Simulation summary

Crystal  Case  Method  Remark  Result
hydroxylated monoclinic HfO2(-111) surface with 2.3 terminal and 2.3 bridging OH groups per nm²  Mo(CO)6 adsorbed, 1.31 nm² supercell, gas pressure 10 Pa  transition-state theory on ωB97M-V//r2SCAN+rVV10  not checked against measurements  log10 of the fractional coverage of physisorbed or chemisorbed intact molecules in equilibrium with the gas at 250 °C, not counting reactions -5.3
clean TiN (100) facet  MoO2Cl2 adsorbed on a full inhibitor layer of 2,2,6,6-tetramethyl-3,5-heptanedione (enol) (bound by Hthd → C11H19O2* + ½ H2; 1.7 per nm²), less one molecule per cell,, 1.78 nm² supercell, gas pressure 10 Pa  transition-state theory on r2SCAN+rVV10  not checked against measurements; its electronic state is in doubt; with estimated vibrations  log10 of the fractional coverage of physisorbed or chemisorbed intact molecules in equilibrium with the gas at 400 °C, not counting reactions 0.0
W(110), with half a layer of O in threefold hollows (2×1)  MoCl5 adsorbed on a full inhibitor layer of butanethiol (bound by BuSH → C4H9S* + ½ H2; 5.3 per nm²), less one molecule per cell,, 1.70 nm² cell, gas at 10 Pa  transition-state theory on r2SCAN+rVV10  not checked against measurements; each molecule is taken to wait as the bound ion; the adsorbed precursor is ionized, so this holds only at about one per cell; the reference layer relaxed to a lower form; with estimated vibrations  log10 of the fractional coverage of physisorbed or chemisorbed intact molecules in equilibrium with the gas at 400 °C, not counting reactions -0.2
bare Cu(110)  MoO2Cl2 adsorbed, 1.08 nm² cell, gas at 10 Pa  transition-state theory on r2SCAN+rVV10  a structure isn't fully relaxed  log10 of the fractional coverage of physisorbed or chemisorbed intact molecules in equilibrium with the gas at 250 °C, not counting reactions 0.0
a-SiO2 slab with 4.1 surface OH per nm²  dicarbonyl(cyclopentadienyl)cobalt adsorbed on a full inhibitor layer of bis(dimethylamino)dimethylsilane (bound by SiMe2(NMe2)2 + H* → SiC4H12N* + C2H7N; 2.1 per nm²), less one molecule per cell,, 1.45 nm² supercell, gas pressure 10 Pa  transition-state theory on HSE06-D3(BJ)//r2SCAN+rVV10  not checked against measurements; one patch of a glass that a learned potential made; the reference layer relaxed to a lower form; the slab has a lower form; with estimated vibrations  log10 of the fractional coverage of physisorbed or chemisorbed intact molecules in equilibrium with the gas at 250 °C, not counting reactions -7.4
clean Ru(0001)  HfCl4 adsorbed on a full inhibitor layer of octylphosphonic acid (bound by OctPO3H2 → PC8H18O3* + ½ H2; 5.7 per nm²), less one molecule per cell,, 1.57 nm² supercell, gas pressure 10 Pa  transition-state theory on optB88-vdW//r2SCAN+rVV10  not checked against measurements; the adsorbed precursor has a lower state, perhaps behind a barrier; the reference layer relaxed to a lower form; with estimated vibrations  log10 of the fractional coverage of physisorbed or chemisorbed intact molecules in equilibrium with the gas at 250 °C, not counting reactions -5.3